{"compound": "GeMg2N4Si", "space_group": "No. 7", "method": "PBE+D3", "remark": "doubtful: it includes the strain energy of another functional's geometry", "mixing energy relative to MgGeN2 and MgSiN2 in the Pna21 structure [meV per atom]": 4.389}